Simulation summary

With r2SCAN, we obtain for YbNi2Si2 (I4/mmm) a unit-cell edge length a of 3.916 Å and a cell parameter along the c axis of 9.559 Å.

Calculations on Mg2YGa4 (C2/c, No. 15) with GAM yield a calculated band gap of 0.00 eV.

With SCAN+rVV10, we obtain for a neutral N vacancy (site 8 of 8) in ZnN6 (C2, No. 5) (42-atom cell, Zn-rich) (remark: doubtful: it includes the strain energy of another functional's geometry) a formation energy of 0.51 eV.

With HSEsol, we obtain for the (100) facet of MgZn2Al2 (I4/mmm, No. 139) (5.8 Å film) a workfunction of 4.15 eV.

Calculations on the (110) facet of Sr4PbS5 (I4/m, No. 87) (13.3 Å film) with PBEsol yield an electron affinity (EA) of 1.66 eV.

With EAM (force field), we obtain for Cu8Al (I4/mmm, No. 139) (remark: without LO-TO splitting) a highest phonon wavenumber at q = 0 (without LO–TO splitting) of 284 cm-1.

With r2SCAN+D3(BJ), we obtain for S-site O (next to 2 Mo and 1 W) in W2TiMoS8 (Pmm2, No. 25) (1 in 32) an average DOS within approximately ±0.4 eV of the Fermi level of 0.248 states/eV per atom.

Calculations on TiIr2Ga (I4/mmm, No. 139) with PET-MAD-S 1.6 (machine-learned potential) (remark: without LO-TO splitting) yield a highest phonon wavenumber at q = 0 (without LO–TO splitting) of 265 cm-1.

With r2SCAN, we obtain for antifluorite dicalcium stannide a volume per atom of 35.8 A^3/atom.

With HISS, we obtain for the (100) facet of ordered Sn0.5Ge0.5 (P2_1, No. 4) (12.6 Å film, hydrogen-capped) a calculated band gap of 1.28 eV.

Calculations on Ta-site Re (7-fold site) in Ta3B4 (Immm, No. 71) (1 in 15) with r2SCAN+SOC yield an average DOS within approximately ±0.4 eV of the Fermi level of 0.284 states/eV per atom.

With r2SCAN, we obtain for the (100) facet of VRh2Ga (I4/mmm, No. 139) (3.9 Å film) a magnetization M of 0.39 Bohr magnetons per atom.